Calculated properties

When the reaction [C6H6N]* + GaCl3 → Cl* + [C6H6N]GaCl2 at a full inhibitor layer of aniline (bound by aniline + OH* → C6H6N* + H2O; 4.2 per nm²), less one molecule per cell, on OH-terminated amorphous HfO2 (6.7 OH nm⁻²) (in-plane cell area 1.19 nm²) is calculated with optB88-vdW//r2SCAN+rVV10 (remark: not checked against measurements; one patch of a glass that a learned potential made), the net reaction energy with reactants and products at infinite separation is 0.14 eV.